According to rev-vdW-DF2, subsurface interstitial F under the Al/Co-terminated CoAl(110) surface (the most weakly bound atom of an adsorbed layer of 10.3 F atoms/nm² (7 per cell), with the others left on the surface, most stable site 2.15 to 4.3 Å deep) has a F vibrational frequency (lowest of three modes, frozen lattice) of 232 cm⁻¹, a F vib. freq. (fixed host, 2nd highest of 3 modes) of 289 cm⁻¹ and a highest of the three vibrational frequencies of F (host atoms fixed) of 526 cm⁻¹.